4H-AlN (P63mc) / DFT (r2SCAN) (remark: signs depend on the cell's orientation) / purely electronic Pockels coefficient r33: -0.40 pm/V / purely electronic Pockels coefficient r13: -0.04 pm/V / purely electronic Pockels coefficient r51: -0.04 pm/V